Nb₇Ni [Im3̄m, no. 229]; LDA; density of states within about 0.2 eV of the Fermi level: 0.912 states/eV per atom